DFT results

Q: What does r2SCAN with half a core hole give for an O atom (neighbours Ga at 1.83 Å (which has 4 O), Zn at 1.91 Å (4 O), Zn at 1.97 Å (4 O); 2.53 Å from the defect) at an O vacancy (charge 0; the missing O was bonded to 2 In and 2 Zn; nearest metals In at 1.6 Å, In at 1.9 Å, Zn at 2.4 Å, Zn at 3.1 Å and Ga at 3.6 Å) in low-density amorphous structure of InGaZnO4 at 5.53 grams per cubic centimetre (broadening of 1 eV, energy axis shifted so the ZnO peak matches experiment) (remark: such values missed their lab check; a learned potential made the glass)?
A: The oxygen K-edge photoabsorption onset (defined by σ reaching 0.25 Mb) is 532.23 eV, the O K-edge XAS intensity-weighted average energy (IWAE, 528–548 eV) is 538.63 eV, the O K-edge XAS peak position (1st of 3 peaks) is 534.9 eV, the absorption peak position E_peak at the O K edge (peak 2 of 3) is 543.5 eV and the O K-edge absorption peak energy (3rd of 3 peaks) is 547.1 eV.

Q: What does r2SCAN with half a core hole give for an O atom (neighbours Ga at 1.84 Å (which has 4 O), Ga at 1.86 Å (4 O), Zn at 1.95 Å (4 O)) in amorphous Ga-Zn oxide (Ga:Zn = 1:1) (defect-free, quenched sample 8, rearranged to a lower form, 1 eV broadening, energy scale calibrated to ZnO's measured peak) (remark: such values missed their lab check; a learned potential made the glass)?
A: The oxygen K-edge photoabsorption onset (defined by σ reaching 0.25 Mb) is 532.72 eV, the O K-edge XAS intensity-weighted average energy (IWAE, 528–548 eV) is 539.14 eV, the O K-edge XAS peak position (1st of 3 peaks) is 535.5 eV, the absorption peak position E_peak at the O K edge (peak 2 of 3) is 537.7 eV and the O K-edge absorption peak energy (3rd of 3 peaks) is 546.8 eV.

Q: What does LAK with a full core hole on r2SCAN geometries give for an O atom (neighbours Ga at 1.81 Å (which has 4 O), Ga at 2.03 Å (6 O), Ga at 2.05 Å (5 O), Ga at 2.19 Å (5 O); 2.34 Å from the defect) at an O vacancy (charge +2; the missing O was bonded to 3 Ga; nearest metals Ga at 2.1 Å, Ga at 2.5 Å, Ga at 2.8 Å, Ga at 3.1 Å and Ga at 3.2 Å) in non-crystalline In-Ga oxide of metal composition In:Ga = 1:5 (broadening of 1 eV, energy axis shifted so the ZnO peak matches experiment) (remark: such values missed their lab check; a learned potential made the glass)?
A: The oxygen K-edge photoabsorption onset (defined by σ reaching 0.25 Mb) is 532.42 eV, the O K-edge XAS intensity-weighted average energy (IWAE, 528–548 eV) is 538.83 eV, the O K-edge XAS peak position (1st of 2 peaks) is 534.6 eV and the absorption peak position E_peak at the O K edge (peak 2 of 2) is 539.7 eV.

Q: What does r2SCAN with half a core hole give for an O atom (neighbours Ga at 1.86 Å (which has 5 O), Zn at 1.96 Å (5 O), Zn at 1.97 Å (4 O), Ga at 2.14 Å (5 O)) in non-crystalline Ga-Zn oxide of metal composition Ga:Zn = 5:1 (melt-quench model no. 1, without defects, 1 eV smearing, energy calibration from the experimental ZnO peak position) (remark: such values missed their lab check; a learned potential made the glass)?
A: The oxygen K-edge photoabsorption onset (defined by σ reaching 0.25 Mb) is 532.73 eV, the O K-edge XAS intensity-weighted average energy (IWAE, 528–548 eV) is 539.82 eV, the O K-edge XAS peak position (1st of 4 peaks) is 534.9 eV, the absorption peak position E_peak at the O K edge (peak 2 of 4) is 539.4 eV, the O K-edge absorption peak energy (3rd of 4 peaks) is 541.4 eV and the O K-edge XAS peak position (4th of 4 peaks) is 543.0 eV.